Q: What does r²SCAN give for ScNiO3 (R-3c)?
A: The near-Fermi-level density of states (DOS, window half-width ≈ 0.2 eV) is 0.118 states/eV per atom, the spin polarization near E_F is 100 % and the highest spin magnetic moment among all atomic sites is 0.944 μ_B.

Task: estimate the r²SCAN result for MnPt2Pd8 (C2/m) (spins alternating (110) planes).
Answer: volume per atom 14.9 Å^3/atom